Task: estimate the DFT-PBEsol result for the niobium tungsten vanadium carbide NbWVC3 (Amm2, orthorhombic).
Answer: softest optical mode frequency at q = 0 (negative if unstable) 130.2 cm⁻¹, e-ph coupling constant 1.026 and electron mean free path (EMFP) at room temperature 1.860 nm